With PBEsol+U, we obtain for tetragonal ScCr<sub>2</sub>Ge<sub>2</sub> in I4/mmm a magnetization M of 0.00 μB/atom.

With r2SCAN meta-GGA, we obtain for Pb7S3Se3Te in R3m (-2% biaxial strain in the (0001) plane) a V/N of 28.4 Å³ per atom.

With SevenNet-0 (machine-learned potential), we obtain for NbCo4Ti5 in P4/mmm (remark: doubtful: it relaxed to a cell whose proportions differ from the given one's by over 8%) a formation energy of -0.38 eV per atom.

Calculations on tetragonal Ga<sub>4</sub>AlAs<sub>5</sub> in I-4 ((001)-plane biaxial strain: +0.5%) with GFN1-xTB (tight binding) yield an E<sub>strained</sub> − E<sub>unstrained</sub> of 0.287 meV/atom and an average in-plane normal stress (+ tensile, − compressive) of 0.374 GPa.

With PBEsol+SOC, we obtain for tetragonal FeCo<sub>2</sub>Pd in P4/mmm (with the lattice vectors of FeCo<sub>2</sub>Ni) a N(E) within ~0.2 eV of E<sub>F</sub> of 0.942 states/eV per atom, a highest spin moment of any atom of 2.554 μ_B and a magnitude of the largest atomic orbital magnetic moment of 0.066 μ_B.

Calculations on monoclinic HfZrSn<sub>2</sub>S<sub>8</sub> in C2/m ((001)-plane biaxial strain: +1.2%) with r2SCAN meta-GGA yield a conduction-band effective mass of 0.24 m0.

With DFT (PBEsol), we obtain for rhombohedral InGaP<sub>2</sub> in R3m (ordered, space group R3m, 25% unlike pairs) a V/N of 22.7 Å³ per atom.

Calculations on orthorhombic TiMnV<sub>4</sub>Mo<sub>2</sub> in Pmmn ((001)-plane biaxial strain: -0.8%) with DFT (PBEsol) yield a N(E) within ~0.4 eV of E<sub>F</sub> of 1.071 states/eV per atom, an E<sub>strained</sub> − E<sub>unstrained</sub> of 1.595 meV/atom and an average in-plane normal stress (+ tensile, − compressive) of -2.140 GPa.

With DD-PBE0, we obtain for C6Br6 in P21/c a calculated band-gap energy of 4.38 eV.

Calculations on orthorhombic Mo<sub>2</sub>TiCrN<sub>4</sub> in Imma with BEEF-vdW yield a magnetization M of 0.36 μB/atom.

Calculations on monoclinic Ag<sub>3</sub>HfF<sub>7</sub> in Cm with r2SCAN meta-GGA yield a V/N of 14.3 Å³ per atom.

Calculations on rhombohedral RbRhS<sub>2</sub> in R3m (with the lattice vectors of CsRhS<sub>2</sub>) with PET-OMAD-S (machine-learned potential) yield a second-order elastic constant C<sub>44</sub> of 20.89 GPa, a Voigt-Reuss-Hill Poisson ratio ν<sub>VRH</sub> of 0.273, a polycrystalline longitudinal sound velocity of 4.335 km/s, an isotropic aggregate V<sub>S</sub> of 2.422 km/s and a Debye temperature (elastic) of 288.4 K.

With r2SCAN meta-GGA, we obtain for PbSnCdSe3 in I4mm (on the lattice of PbSnZnSe3) a N(E) within ~0.2 eV of E<sub>F</sub> of 0.051 states/eV per atom.

Calculations on monoclinic C<sub>6</sub>Br<sub>3</sub>Cl<sub>3</sub> in C2/c with rev-vdW-DF2 yield a V/N of 20.5 Å³ per atom.

Calculations on tetragonal C<sub>4</sub>H<sub>8</sub>I<sub>4</sub>Sn in P-42<sub>1</sub>c (biaxially strained by +1.5% in the (110) plane, cell otherwise fixed) with optPBE-vdW yield a calculated min. direct gap of 2.915 eV.

Calculations on Na9NTe3 in Pm-3m with r2SCAN meta-GGA yield a V/N of 25.5 Å³ per atom.